{"formula": "a-SiO₂ with OH coverage of 4.1 nm⁻²", "case": "reacted NF3 (split into FNO (with O from the slab, with no bond to the surface) and 2 × F (on Si)), surface coverage 0.69 nm⁻²", "xc": "r2SCAN on r2SCAN+rVV10 geometries", "remark": "one small patch, and a learned potential made the glass; the surface is metastable, as it has a lower form; other products may be lower", "vacuum level (VL) shift due to the adsorbate, referenced to the adsorbate-free surface [eV]": -0.13}